First-principles data

Q: What does r²SCAN+rVV10 give for the reaction La-O + H2O → La-OH + H-O of one molecule with one La-O bond in non-crystalline LaAlO3 (attack at La 6-fold coordinated by O, leaving O 3-fold coordinated by La at 118° and 127° to the reacting bond, one 2.22 Å bond chosen for low TS and product energies) (remark: this method missed its lab check on reaction energies; a learned potential made the glass; other bonds change too; the search is unsure in glasses with a metal; the molecule falls apart with no barrier; the attacked bond doesn't fully break)?
A: The energy of the product minus that of the free molecule plus the empty glass is -1.80 eV.

Task: estimate the r²SCAN ΔSCF on r²SCAN+rVV10 geometries result for an N atom (in C9H17HfN2; bonded to 2 C and Hf; accepting an H bond from N; one of 2 alike) of the adsorbed product of the step N-H* + HfCp(NMe2)3 → N-Hf(C5H5)(NMe2)2* + HNMe2 on β-Si3N4(0001) with 6.0 NH2 and 6.0 NH per nm² (coverage 0.67 per nm²) (remark: not checked against measurements; the product may have lower forms).
Answer: N 1s binding energy shift vs. N bound to 2 C and Hf in HfCp(NMe2)3 vapor -0.99 eV, initial-state N 1s binding-energy shift vs. N bound to 2 C and Hf in gas-phase CpHf(NMe2)3 -0.16 eV and final-state component of the N 1s CLS vs N bonded to 2 C and Hf in HfCp(NMe2)3(g) -0.83 eV

Q: What does optB88-vdW//r²SCAN+rVV10 give for the reaction O-H* + RuO4 → O-RuO3(OH)* at a full inhibitor layer of 1,2,4-triazole (bound by triazole + OH* → C2H2N3* + H2O; 3.4 per nm²) on a-SiO2 (4.1 OH/nm²) (slab cell with a surface area of 1.45 nm²) (remark: not checked against measurements; an unconfirmed saddle; one patch of a glass that a learned potential made; the slab has a lower form)?
A: The apparent activation energy relative to the separated reactants is 1.07 eV, the activation barrier from the adsorbed state is 1.60 eV and the transition-state energy difference between the inhibited and uninhibited surfaces (inhibited − uninhibited, each at its best site) is 0.54 eV.

Task: estimate the rev-vdW-DF2 result for SiMe2(NMe2)2 adsorbed on Ir(111), with a quarter layer of O in fcc hollows (2×2) (coverage 0.98 per nm², intact) (remark: not checked against measurements).
Answer: adsorption energy (negative if bound) -1.39 eV

Task: estimate the B2GP-PLYP-D3(BJ)//ωB97X-D3(BJ) result for the gas-phase ion-pair formation e⁻ + AsH2(iPr) → AsH2⁻ + iPr⁺ + e⁻ (remark: not checked against measurements).
Answer: reaction threshold energy from thermochemistry at 0 K 8.62 eV

Q: What does ωB97M-V//ωB97X-D3(BJ) give for the gas-phase ion-pair formation e⁻ + CHFI2 → CHI2⁺ + F⁻ + e⁻ (remark: not checked against measurements)?
A: The reaction threshold energy from thermochemistry at 0 K is 8.96 eV.

Task: estimate the B2GP-PLYP-D3(BJ)//ωB97X-D3(BJ) result for the gas-phase dissociative ionization e⁻ + GaH(OtBu) → GaH⁺ + OtBu + 2 e⁻ (remark: not checked against measurements).
Answer: reaction threshold energy from thermochemistry at 0 K 10.91 eV

Task: estimate the PBEsol + Landauer transport result for the (21-31) TB in TaN (WC structure) (remark: the same calculation in r2SCAN missed its lab check on pure metals' clean boundaries; sensitive to the cell, as the crystal has few channels).
Answer: resistance–area product (RA) 31.2 fΩ m², mean electron reflectance 58.1 % and ballistic Landauer conductance per unit area 0.01862 ×10¹⁵ S/m²

Q: What does ωB97M-V//ωB97X-D3(BJ) give for the post-reaction complex of the ligand exchange SiHCl3 + Al(C2H5)3 → SiCl3CH2CH3 + AlH(C2H5)2 in the gas phase (singlet state) (remark: not checked against measurements)?
A: The relative enthalpy at 298 K (vs. separated reactants) is -60.3 kJ/mol.

Q: What does r²SCAN+rVV10 give for initially clean NiAl(110) after adsorption of 13.0 S atoms per nm² (A = 0.92 nm² per surface cell) (remark: a rebuilt layer, which a real surface needn't reach; from a provisional projection)?
A: The mean S-Ni ICOHP (added S bonded to 2 Al and 3 Ni, with at least one of those over 0.6 Å above it) is -1.85 eV, the mean S-Ni bond order ICOBI (added S bonded to 2 Al and 3 Ni, with at least one of those over 0.6 Å above it) is 0.24, the mean S-Al ICOHP (added S bonded to 2 Al and 3 Ni, with at least one of those over 0.6 Å above it) is -3.81 eV and the mean S-Al bond order ICOBI (added S bonded to 2 Al and 3 Ni, with at least one of those over 0.6 Å above it) is 0.50.

Task: estimate the r2SCAN result for Ga on the Al site in L12 Al3Sc (space group Pm-3m) (remark: not checked against measurements).
Answer: algebraically smallest eigenvalue of Pij, the elastic dipole tensor (positive if the crystal expands) -0.6 eV, intermediate eigenvalue of the elastic dipole tensor (positive for lattice expansion) -0.6 eV and highest principal component of the elastic dipole tensor, P_max (positive for expansion of the host) -0.3 eV

Task: estimate the LAK on r²SCAN geometries result for an O atom (bonded to 4 In at 2.16 to 2.27 Å) in a-InGaZnO (In:Ga:Zn = 10:1:1) (no defects, quench #1) (remark: such values missed their lab check; a learned potential made the glass; the sign means little, as η is near 1).
Answer: NQCC C_Q for ¹⁷O -2.55 MHz

Task: estimate the RPBE on rescaled PBEsol geometries result for the In impurity on the (100) surface of cubic Cu (space group Fm-3m) (non-reconstructed (9 -1 1) slab, steps ∥ [011], 11.4 Å terraces, 7.6 Å of step per In atom, E = 0 for In occupying a first-layer Cu lattice site at the terrace center) (remark: not checked against measurements).
Answer: site energy for substitution of a step-edge Cu atom -0.05 eV, site energy for substitution of a top-layer Cu atom at the foot of the step 0.24 eV, site energy E_site as an adatom attached to the step edge (bulk reference for the extra host Cu atom) 0.02 eV and site energy as a terrace adatom (extra Cu atom referenced to the bulk) 0.27 eV

Q: What does transition-state theory on r²SCAN+rVV10 give for the reaction [C2H5O]* + Hf(NMe2)4 → NMe2* + [C2H5O]Hf(NMe2)3 (Hf(NMe2)4 = tetrakis(dimethylamido)hafnium) at a full inhibitor layer of ethanol (bound by EtOH → C2H5O* + ½ H2; 5.9 per nm²) on clean Mo(110) (lateral cell area 1.54 nm², under 10 Pa of gas) (remark: not checked against measurements; an unconfirmed saddle; with estimated vibrations)?
A: The log₁₀ of the Arrhenius prefactor for the surface reaction starting from the adsorbed state, in s⁻¹, at 250 °C is 9.1 and the log10 of the surface reaction rate constant relative to the adsorbed state, k in s⁻¹, T = 250 °C is -9.4.

Task: estimate the r2SCAN result for a Zn atom (bonded to 4 O; 3.94 Å from the defect) at an O vacancy holding one H (charge -1; as H on metal; the missing O was bonded to 1 In, 2 Ga and 1 Zn; nearest metals Zn at 1.6 Å, In at 2.0 Å, Ga at 2.3 Å, In at 3.2 Å and Ga at 3.4 Å) in low-density non-crystalline InGaZnO4 (mass density 5.24 g/cm³) (remark: such values missed their lab check; a learned potential made the glass; it may ionize in a larger cell; metals trap two of the electrons, and in HSE06 such forms are almost never as stable as charge +1).
Answer: C_Q(⁶⁷Zn) 22.8 MHz and ηQ 0.54

Q: What does r²SCAN on r²SCAN+rVV10 geometries give for intact adsorbed Sn(NMe2)4 on amorphous HfO2 with 6.7 OH per nm² (coverage 0.84 per nm²) (remark: one small patch, and a learned potential made the glass; at best metastable, as a reacted form is lower; a bond of the surface opens)?
A: The vacuum-level shift upon adsorption (vs. the adsorbate-free surface) is -0.23 eV.